First-principles data

perovskite SrTiO3 with 4 Ba for Sr in 8 formula units, one quasi-random cell, stress-free
functional: DFT (PBEsol)
remark: not checked against measurements
energy with respect to 0.5 SrTiO3 + 0.5 BaTiO3 in their perovskite phases: 16.9 meV per formula unit